{"compound": "Mg4SSe2Te", "space_group": "Pmm2", "method": "r²SCAN", "remark": "without LO-TO splitting", "highest phonon wavenumber at q = 0 (without LO–TO splitting) [cm-1]": 347}
{"compound": "CaMgPd2Si2", "space_group": "#164", "method": "PET-OMAD-S (machine-learned potential)", "remark": "without LO-TO splitting", "highest phonon wavenumber at q = 0 (without LO–TO splitting) [cm-1]": 323}
{"compound": "cubic CaGeO3 perovskite", "method": "r²SCAN", "remark": "without LO-TO splitting", "highest phonon wavenumber at q = 0 (without LO–TO splitting) [cm-1]": 713}
{"compound": "Re5Ga", "space_group": "Cmmm", "system": "-1.5% biaxial strain in the (100) plane", "method": "r²SCAN", "remark": "without LO-TO splitting", "highest phonon wavenumber at q = 0 (without LO–TO splitting) [cm-1]": 229}
{"compound": "C15 NbCr2", "space_group": "#227", "system": "+1.2% uniaxial strain along [110]", "method": "HSE", "remark": "doubtful: this method may have relaxed the cell to another structure than the given one; without LO-TO splitting", "highest phonon wavenumber at q = 0 (without LO–TO splitting) [cm-1]": 428}
{"compound": "FeGa", "space_group": "#221", "method": "DFT-LDA", "remark": "without LO-TO splitting", "highest phonon wavenumber at q = 0 (without LO–TO splitting) [cm-1]": 273}
{"compound": "SrHg2O3", "space_group": "#71", "method": "MACE-MPA-0 (machine-learned potential)", "remark": "without LO-TO splitting", "highest phonon wavenumber at q = 0 (without LO–TO splitting) [cm-1]": 420}
{"compound": "NaGdSe2", "space_group": "R-3m", "system": "-1.6% biaxial strain in the (0001) plane", "method": "PET-OMat-S (machine-learned potential)", "remark": "without LO-TO splitting", "highest phonon wavenumber at q = 0 (without LO–TO splitting) [cm-1]": 185}
{"compound": "In3Ga3Sb2P4", "space_group": "Cm", "system": "+0.8% biaxial strain in the (001) plane", "method": "GGA-PBEsol", "remark": "without LO-TO splitting", "highest phonon wavenumber at q = 0 (without LO–TO splitting) [cm-1]": 338}
{"compound": "Nb6CN5", "space_group": "#187", "method": "PET-OMat-S (machine-learned potential)", "remark": "without LO-TO splitting", "highest phonon wavenumber at q = 0 (without LO–TO splitting) [cm-1]": 667}
{"compound": "SrCa3O4", "space_group": "#221", "system": "+3% biaxial strain in the (001) plane, other dimensions held", "method": "PBEsol+D3(BJ)", "remark": "without LO-TO splitting", "highest phonon wavenumber at q = 0 (without LO–TO splitting) [cm-1]": 408}
{"compound": "BaPt4Mg", "space_group": "#216", "method": "HSE", "remark": "without LO-TO splitting", "highest phonon wavenumber at q = 0 (without LO–TO splitting) [cm-1]": 205}
{"compound": "hcp Au", "space_group": "#194", "method": "r²SCAN", "remark": "without LO-TO splitting", "highest phonon wavenumber at q = 0 (without LO–TO splitting) [cm-1]": 134}
{"compound": "Hf2SnSb3", "space_group": "#115", "system": "+2.25% biaxial strain in the (100) plane, other dimensions held", "method": "PET-OMAD-S (machine-learned potential)", "remark": "without LO-TO splitting", "highest phonon wavenumber at q = 0 (without LO–TO splitting) [cm-1]": 183}
{"compound": "TiV2Ga3", "space_group": "#65", "system": "+2.4% uniaxial strain along [010]", "method": "PET-OMAD-S (machine-learned potential)", "remark": "without LO-TO splitting", "highest phonon wavenumber at q = 0 (without LO–TO splitting) [cm-1]": 307}
{"compound": "CaMgAsBr", "space_group": "#129", "method": "optB88-vdW", "remark": "without LO-TO splitting", "highest phonon wavenumber at q = 0 (without LO–TO splitting) [cm-1]": 280}